DFT results

| Formula | Theory | Shortest Ti-N distance (adsorbate Ti, surface N) [angstrom] | d_min(Ti_ads-Ti_surf) [angstrom] | Shortest I-Ti distance (adsorbate I, surface Ti) [angstrom] | Shortest N-Ti distance (adsorbate N, surface Ti) [angstrom] | Longest Ti–I bond in the adsorbed species [angstrom] | I-H bond length of the adsorbed species [angstrom] |
|---|---|---|---|---|---|---|---|
| Ti(HI)NI3/TiN(100) with mixed N/Ti termination | rev-vdW-DF2 | 2.08 | 2.79 | 2.88 | 1.84 | 3.20 | 1.64 |